Computed values

At the r²SCAN+rVV10 level, initially bare α-Al2O3(1-102), after replacing 0.8 O per nm² by S (cell area 1.22 nm²) (remark: from a provisional projection) shows a mean S-Al ICOHP for added S bonded to 2 Al of -5.97 eV and an average covalent bond order ICOBI between S and Al for newly added S bonded to 2 Al of 0.77.